DFT results

Crystal & Symmetry & Case & Theory & Result & measured \\
\hline
(11$\bar{2}$0)-oriented trigonal As1 B1 In1 P1 surface & P3m1, no. 156 & 7.4 Å thin film & PBE & electron affinity 4.1 eV & - \\
half-Heusler MnCoSb & F$\bar{4}$3m, no. 216 & - & PBE & lattice constant a 5.819 Å & a = 5.9 Å (cubic fluorite-like) \\